| Compound | Space group | System | Functional | Remark | Result |
|---|---|---|---|---|---|
| amorphous In-Ga oxide (In:Ga = 1:2) | - | O atom (neighbours Ga at 1.81 Å (which has 4 O), In at 2.08 Å (5 O), In at 2.26 Å (5 O); 2.54 Å from the defect) at an O vacancy (charge 0; the missing O was bonded to 2 In and 1 Ga; nearest metals Ga at 1.5 Å, In at 1.8 Å, In at 2.3 Å, Ga at 3.4 Å and Ga at 3.4 Å) | r²SCAN ΔSCF | not checked against measurements; a learned potential made the glass | core-level O 1s binding-energy shift (relative to its element's mean in the defect-free film) -0.45 eV |
| ditantalum nitride (Ta2N) | P-3m1 | freestanding 2.45 nm thick membrane with (0001) surface orientation, made, 15-atomic-layer slab, both surfaces Ta-terminated, unrelaxed spacing of 1.26 Å to the subsurface N layer, T = 300 K, transport along [11-20] | RPBE on rescaled r²SCAN geometries | not checked against measurements | ballistic conductance per width 17.1 G₀/nm; ballistic conductance per cross-sectional area 0.537 ×10¹⁵ S/m²; ratio to the bulk's ballistic conductance per area 0.791; ratio to the bulk's conductivity (at the same constant relaxation time) 0.636 |
| gallium zinc oxide (amorphous, 2 Ga per 1 Zn) | - | Zn atom (bonded to 4 O; 3.52 Å from the defect) at an O vacancy (charge +2; the missing O was bonded to 2 Ga and 1 Zn; nearest metals Zn at 2.2 Å, Ga at 2.7 Å, Ga at 3.3 Å, Ga at 3.5 Å and Zn at 3.5 Å) | LAK on r²SCAN geometries | such values missed their lab check; a learned potential made the glass | quadrupole coupling C_Q of ⁶⁷Zn -10.7 MHz |
| gas-phase silylation NiCp(NO) + SiH4 → Ni(SiH3)(NO) + CpH | - | - | transition-state theory with Eckart tunneling on PW6B95-D3(BJ)//ωB97X-D3(BJ) | not checked against measurements; spin-contaminated | log10 of the rate constant in cm³ molecule⁻¹ s⁻¹ (100 °C, high-pressure limit) -34.7; log10 of the rate constant in cm³ molecule⁻¹ s⁻¹ (200 °C, high-pressure limit) -29.8; log10 of the rate constant in cm³ molecule⁻¹ s⁻¹ (300 °C, high-pressure limit) -26.5; log10 of the rate constant in cm³ molecule⁻¹ s⁻¹ (400 °C, high-pressure limit) -24.2 |